Computed values

- GaN (gallium nitride), vacancy-iron pair (V_N–Fe_Ga), charge +2, spin 2, about Cs symmetry, nucleus: Ga with 4 N at 1.94 to 1.96 Å, 3.09 Å from the atom with the most spin, mean of 2 alike: DD-PBE0 on HSE06 geometries (remark: the isotropic part lacks core polarization) A_iso(⁶⁹Ga) 8.46 MHz, axial hyperfine coupling constant b of ⁶⁹Ga (with A∥ = a + 2b) 1.18 MHz
- InGaZnO4 (IGZO) (space group P2/m), silicon-lithium pair (Si_Ga–Li_Zn), Ga and Zn ordered in rows, charge +1, spin 1/2, about C1 symmetry, nucleus: Ga with 5 O at 1.87 to 2.08 Å, 1.92 Å from the atom with the most spin: DD-PBE0 on HSE06 geometries (remark: the isotropic part lacks core polarization) A_iso(⁶⁹Ga) -81.5 MHz, axial hyperfine coupling constant b of ⁶⁹Ga (with A∥ = a + 2b) -1.07 MHz
- beta-gallium oxide, nitrogen on the oxygen site (N_O), charge 0, spin 1/2, on the O site with 3 Ga at a mean 1.87 Å, about Cs symmetry, nucleus: Ga with 3 O at 1.84 to 1.87 Å and 1 N at 1.88 Å, 1.88 Å from the atom with the most spin, mean of 2 alike: PBEsol on HSE06 geometries (remark: the isotropic part lacks core polarization) A_iso(⁶⁹Ga) -115 MHz, axial hyperfine coupling constant b of ⁶⁹Ga (with A∥ = a + 2b) 2.84 MHz